Computed values

Compound & Symmetry & System & Method & Remark & Result \\
\hline
InGaAl4N2P4 & Cm & - & DFT-HSE06 & - & transverse sound velocity v_t of the polycrystalline aggregate 4.095 km/s; Debye temperature derived from elastic moduli 522.9 K \\
Y5PdIn4 & P4/mmm & (101) surface, 6.9 Å film & DFT-HSE06 & doubtful: it includes the strain energy of another functional's geometry & surface energy γ 1.1 J m-2 \\